| crystal | case | theory | atoms-in-molecules (AIM) charge on O in the ground state [e] | final-state Bader charge of O, including the core-hole charge [e] |
|---|---|---|---|---|
| bare, unpassivated (-111) surface of the monoclinic polymorph of HfO2 | surface O atom (bonded to 3 Hf, and to Sn of the adsorbate; 0.4 Å below the adsorbate-free surface's top heavy atom) beside intact adsorbed Sn(NMe2)4, coverage 0.76 per nm² | r2SCAN on r2SCAN+rVV10 geometries | -1.37 | -0.84 |